Calculated properties

Q: What does DFT-PBEsol give for In2WO6 (I-42m)?
A: The C13 is 111.1 GPa, the C33 is 240.0 GPa, the C44 is 44.02 GPa, the VRH Poisson's ratio is 0.356, the longitudinal acoustic velocity (polycrystalline average) is 5.380 km/s and the polycrystalline transverse sound velocity is 2.541 km/s.

Q: What does DFT-PBEsol give for cubic Sc$_{4}$As$_{3}$P (No. 221)?
A: The atomic volume is 19 A^3/atom.

Task: estimate the SevenNet-0 (machine-learned potential) result for trigonal TaZrScO$_{6}$ (No. 163).
Answer: formation energy -3.2 eV/atom

Q: What does DFT-r2SCAN give for orthorhombic GaNiRhMn (No. 47)?
A: The orbital moment of the most magnetic element is 0.008 μB, the VRH Poisson's ratio is 0.345, the longitudinal acoustic velocity (polycrystalline average) is 5.329 km/s, the polycrystalline transverse sound velocity is 2.594 km/s and the Debye temperature (elastic) is 368.8 K.